Crystal & Space group & Method & ΔH$_{f}$ [eV atom⁻¹] \\
\hline
Mg$_{3}$Zn$_{8}$AlTe$_{12}$ & #1 & HSEsol & -0.63 \\
TiSi$_{17}$N$_{24}$ & #6 & r2SCAN & -1.28 \\
CuGa$_{15}$As$_{15}$At & #8 & r2SCANh & -0.38 \\
Ta$_{2}$Nb$_{2}$C$_{3}$Sb$_{2}$ & #164 & r2SCAN & -0.51 \\
ordered BeSe$_{0.75}$S$_{0.25}$ & #215 & HSE06 & -0.99 \\
Y$_{9}$Bi$_{2}$RuSe$_{6}$ & #148 & r2SCAN+rVV10 & -1.61 \\
CaHf2N3 & C2/m & r2SCAN+rVV10 & -1.94 \\
Hf2Se3 & P63/mmc & r2SCAN+rVV10 & -1.37 \\